Calculated properties

According to ωB97X-D3(BJ), an intermediate of the gas-phase ligand exchange Mo((CH3)3CN)2(N(CH3)2)2 + AlH(CH3)2 → MoH((CH3)3CN)2(N(CH3)2) + Al(N(CH3)2)(CH3)2 (spin multiplicity 1, containing both the breaking and the forming bonds) has an aluminum–nitrogen distance for the bond that the reaction forms of 1.92 Å and an Al-N Mayer bond order (bond formed by the reaction) of 0.62.
At the B3LYP-D4/C-PCM level, the second transition state of Al-N bond rupture in the wet etching of AlN by aqueous HF2⁻ (cluster model Al(NH2)2(NH3)-NHAl(NH2)2(NH3)) (3 further explicit waters, etchant at 1 mol/L, a path on which the metal first binds the new group; at this point: Al-N breaks) shows an Al-N bond distance (bond to the leaving group) of 3.056 Å and an absolute value of the imaginary frequency of 109 cm-1.
At the B3LYP-D4/C-PCM level, the first-order saddle point in the aqueous H3O⁺ acid hydrolysis of the Al-N bond of the AlCl2(H2O)-NH2 cluster modelling AlN (3 further explicit waters, etchant at 1 mol/L, hydrolysis; at this point: Al-N breaks and H transfer) shows an Al-N bond distance (bond to the leaving group) of 2.872 Å and an absolute value of the imaginary frequency of 191 cm-1.